Calculated properties

[HSE06] monoclinic Ga2O3, palladium in an interstitial position (Pd_i), in the lowest form on its migration path (remark: a rival form or path lies close; not checked against measurements): V_rel (q = +2, EF = VBM) = 16.6 Å³, Ω_rel for q = +2 with EF at the conduction-band minimum = 31.5 Å³